Computed values

With HSE06, we obtain for Al4B2N2As3P (P1) an enthalpy of mixing ΔH_mix from the Cm end members Al2BNP2 and Al2BNAs2 of -0.414 meV/atom.